wurtzite ZnO (0001) slab model (space group P63mc, 6 cation layers, no substrate), 2×2 cell, with 1 × (OH⁻ added on the positive face and H⁺ added on the negative face) per 36 Å² cell; LDA on r2SCAN+rVV10 geometries (remark: not checked against measurements; unsure, as the film's gap is nearly or fully closed in r2SCAN+rVV10; sensitive to the arrangement of H); ΔE_vac (P+ surface minus P− surface): -3.49 eV
reaction Cu(hfac)(cod)(g) + 7/6 [AlH(CH3)2]3(g) → CuAl2(s) + Al(hfac)(CH3)2(g) + 1/2 Al(CH3)3(g) + cod(g) + 7/2 CH4(g), cod: 1,5-cyclooctadiene, hfac: hexafluoroacetylacetonate; ωB97M-V with measured sublimation enthalpies and rev-vdW-DF2's formation energy of the solid (remark: this method missed its lab check); ΔrH(298 K): -3.02 eV
OH-terminated amorphous SiO2 (4.1 OH nm⁻²), band of the O-H stretch of weakly hydrogen-bonded OH bonded to Si (one mode per cell) at the reacting site before the step O-H* + O-MoCl4* → (O)2MoCl3* + HCl (earlier: MoCl5 binds at O-H and loses Cl as HCl), 1.5 nm² cell; PBEsol (remark: one small patch, and a learned potential made the glass); bond length averaged over the stretching bonds: 0.979 Å
wurtzite AlN (0001) slab model (space group P63mc, 6 cation layers, no substrate), 2×2 cell, with 1 × (NH2⁻ added on the positive face and H⁺ added on the negative face) per 33 Å² cell; r2SCAN+rVV10 (remark: not checked against measurements; unsure, as the film's gap is nearly or fully closed in r2SCAN+rVV10; without spin, though a triplet is lower in r2SCAN+rVV10; includes the effect of the field from its faces' net charge; the bare film is only metastable; it may have no barrier to the lower form; only metastable); adsorption energy ΔE_ads of NH3 on the bare slab, normalized per pair of surface charges added (negative if stabilizing): -5.430 eV